Hf4Ca5Sr3O16 [C2] was studied in r²SCAN, where its electronic part of the relative permittivity at the r²SCAN level equals 3.45. beta-AlGaO3 was studied in r²SCAN, where its electronic part of the relative permittivity at the r²SCAN level equals 3.35.